| crystal | space group | case | theory | theoretical E_gap [eV] |
|---|---|---|---|---|
| WMoO6 | P4/mmm | - | HSE06@PBE | 1.77 |
| Ti2SrCaO6 | P4/mmm, tetragonal | - | DFT (LDA) | 1.82 |
| Li4TiO4 (lithium orthotitanate) | Cmcm, orthorhombic | +6.75% [001]/[010] shear strain | hybrid DFT (HSE06) | 6.36 |
| TiBi2AlO6 | R3 | - | DFT-PBEsol | 0.00 |
| Sb4As3I3 | Cm, monoclinic | +4.5% [001] uniaxial strain, lateral dimensions fixed | DFT (LDA) | 0.00 |
| Cd2RbAsSe | I-4m2, tetragonal | - | DFT-PBEsol | 0.00 |
| ZrW9 | P-6m2, hexagonal | - | DFT (r2SCAN) | 0.00 |
| SnSe2 (stannic selenide) | - | two-dimensional crystal | DFT (LDA) | 0.69 |
| ordered Hf0.5Ti0.5Ir2 | F-43m, cubic | - | DFT-PBE | 0.00 |
| WTaN2 | P3m1, trigonal | ε_biax = +1.5% in the (0001) plane | DFT-PBE | 0.00 |
| GaIn2Sb3 | P3m1, trigonal | - | hybrid DFT (HSE06) | 0.00 |
| ZrSnSSe3 | P3m1 | +2.4% biaxial strain in the (0001) plane | HSE06@PBE | 1.28 |